DFT results

We ran r²SCAN+U, scaled to measurement on Zn4MgSe5 (No. 82) and found that its Mn²⁺ emission energy (r2SCAN+U) is 2.27 eV.
When Ca3GeSi2O9 (No. 2) is calculated with r²SCAN+U, scaled to measurement, the Mn²⁺ emission energy (r2SCAN+U) is 1.97 eV.